Computed values

With LDA, we obtain for CoGe₂ (cobalt digermanide) (Fm-3m, no. 225) (remark: doubtful) a density of states N(E) averaged over approximately E_F ± 0.4 eV of 0.466 states/eV per atom.

With AM05, we obtain for TaAl₂ (P4/mmm, no. 123) a density of states N(E) averaged over approximately E_F ± 0.4 eV of 0.644 states/eV per atom.

With LDA, we obtain for HfNb₂Mo₃N₆ (P312, no. 149) a density of states N(E) averaged over approximately E_F ± 0.4 eV of 0.364 states/eV per atom.

Calculations on K2SrLa3Ca6 (I4mm) with PBEsol yield a density of states N(E) averaged over approximately E_F ± 0.4 eV of 1.378 states/eV per atom, a polycrystalline shear modulus in the Voigt-Reuss-Hill approximation of 7.41 GPa, an E_VRH of 18.72 GPa, a C11 of 25.88 GPa, a C12 of 3.33 GPa and a C13 of 11.50 GPa.